DFT results

Crystal & Symmetry & System & Functional & Remark & Result \\
\hline
cubic perovskite PbTiO3 & - & - & PBE+U & - & harmonic mean of the directional hole effective masses 0.457 m_0 \\
ordered CdHf0.5Zr0.5O3 & I4/m & - & vdW-DF-cx & doubtful & harmonic mean of the directional hole effective masses 2.573 m_0 \\
ordered Ge0.5Si2.5N4 & I-4 & under biaxial strain of +2% in the (110) plane, other dimensions fixed & DFT (r2SCAN) & doubtful & harmonic mean of the directional hole effective masses 1.397 m_0; energy difference ΔE with respect to the unstrained lattice 14.75 meV/atom \\
Ca2ZrSnO6 & P4/mmm & - & LDA (VWN) & doubtful & harmonic mean of the directional hole effective masses 1.386 m_0 \\
α-LiGaO2 & R-3m & +2.4% uniaxial strain along [11-20] & WC & doubtful & harmonic mean of the directional hole effective masses 1.606 m_0 \\
TiSiO4 & F-43m & - & LAK & doubtful & harmonic mean of the directional hole effective masses 1.663 m_0 \\
ordered Ga1.5Al0.5BN3 & Amm2 & - & rev-vdW-DF2 & doubtful & harmonic mean of the directional hole effective masses 0.601 m_0 \\
AlB5N3P3 & Cm & - & GFN1-xTB (tight binding) & doubtful & harmonic mean of the directional hole effective masses 0.495 m_0 \\